Simulation summary

crystal	system	functional	aluminum-27 nuclear quadrupole coupling eQV_zz/h [MHz]	net spin within the atom's Voronoi cell [electrons]
aluminium nitride	sulfur–germanium complex (S_N–Ge_Al), charge -1, spin 1/2, about Cs symmetry, nucleus: Al with 4 N at 1.86 to 1.91 Å, 3.18 Å from the atom with the most spin, mean of 2 alike	PBEsol on HSE06 geometries	-3.15	0.007